Computed values

SCAN+rVV10 gives Ta2WGe6 (C222, No. 21) (remark: doubtful: it includes the strain energy of another functional's geometry) an E_form of -0.13 eV/atom.
r2SCAN-L predicts that YNiF5 (C2/c) (remark: not the ground state; doubtful: it includes the strain energy of another functional's geometry) has an E_form of -3.27 eV/atom.
r2SCAN gives MoGe (P213, No. 198) an E_form of -0.08 eV/atom.
r2SCAN+rVV10 predicts that CaBi2O4 (R-3m, No. 166) has an E_form of -1.85 eV/atom.
r2SCAN+D3(BJ)-ATM predicts that Li2AcBS4 (I-42m) has an E_form of -1.62 eV/atom.
r2SCAN predicts that ScNiGa2 (Cmcm, No. 63) has an E_form of -0.70 eV/atom.
BEEF-vdW gives Hf2NbTe6 (C2/m, No. 12) an E_form of -0.63 eV/atom.
SevenNet-l3i5 (machine-learned potential) gives ordered Zr1.75Ti0.25O (P3m1, No. 156) (remark: doubtful: it relaxed to a cell whose proportions differ from the given one's by over 8%) an E_form of -1.75 eV/atom.
vdW-DF2 predicts that a freestanding sheet of ordered HfS0.25Se1.5Te0.25 (Cm, No. 8) (1 ML) (remark: doubtful: it includes the strain energy of another functional's geometry) has an E_form of -1.21 eV/atom.
LAK gives Sc3RhNi2Ge3 (Amm2, No. 38) (remark: doubtful: it includes the strain energy of another functional's geometry) an E_form of -0.80 eV/atom.
PBEsol gives ordered W0.75Mo0.25C (Imm2, No. 44) an E_form of -0.24 eV/atom.
rVV10 gives a freestanding sheet of Hf2ZrS4Te2 (C2/m, No. 12) (1 ML) an E_form of -1.28 eV/atom.
SOGGA predicts that Fe5Ge (P-3m1, No. 164) (remark: doubtful: it includes the strain energy of another functional's geometry) has an E_form of -0.14 eV/atom.
optB86b-vdW predicts that Au4Al (Cmmm) (remark: doubtful: it includes the strain energy of another functional's geometry) has an E_form of -0.18 eV/atom.
N12 gives Au5AgZn4 (P4/mmm, No. 123) (remark: doubtful: it includes the strain energy of another functional's geometry) an E_form of -0.19 eV/atom.
HSE06 gives ordered K0.5Rb1.5GeI4 (Amm2, No. 38) an E_form of -1.12 eV/atom.
HSE06 gives La5As4Bi (I4/mmm) (remark: doubtful: it includes the strain energy of another functional's geometry) an E_form of -1.68 eV/atom.
PET-MAD-S 1.6 (machine-learned potential) predicts that BaIr2Sn2 (P4/nmm, No. 129) has an E_form of -0.48 eV/atom.
r2SCAN+D3(BJ)-ATM predicts that ordered In0.625Ga0.375Se0.625S0.375 (P3m1, No. 156) has an E_form of -0.68 eV/atom.
PBEsol predicts that Ta2Nb2Ir5 (Immm, No. 71) has an E_form of -0.53 eV/atom.
PET-MAD-S 1.6+D3(BJ) (machine-learned potential) gives Li2ZnSiS2Te2 (C2) an E_form of -0.91 eV/atom.
r2SCAN+SOC gives ordered Ba1.5Sr1.5Mg (Immm, No. 71) (remark: doubtful: it includes the strain energy of another functional's geometry) an E_form of -0.02 eV/atom.
r2SCAN predicts that Ni6InGaN (F-43m, No. 216) has an E_form of -0.17 eV/atom.
PBEsol predicts that SrCa3O12 (C2) has an E_form of -1.49 eV/atom.
PET-OMat-S (machine-learned potential) predicts that ZrTi2N4 (Cmcm, No. 63) has an E_form of -1.54 eV/atom.
r2SCAN predicts that Pb2GeO4 (Fddd) has an E_form of -1.51 eV/atom.
MACE-MPA-0 (machine-learned potential) predicts that ordered Sc0.125In0.375Al0.5N (P3m1, No. 156) has an E_form of -0.82 eV/atom.
HSE06 gives Hf3Ir2RhAl3 (P-62m, No. 189) (remark: doubtful: it includes the strain energy of another functional's geometry) an E_form of -1.06 eV/atom.
AM05 gives Sr2AuAsO6 (C2/m, No. 12) (remark: doubtful: it includes the strain energy of another functional's geometry) an E_form of -1.67 eV/atom.
PBEsol predicts that Ni2BiSbP2 (P21, No. 4) has an E_form of -0.23 eV/atom.
PBEsol gives AgAlS2O8 (C2/m) an E_form of -1.66 eV/atom.
SevenNet-0 (machine-learned potential) predicts that Sc3CoZn2 (P4/mmm, No. 123) has an E_form of -0.41 eV/atom.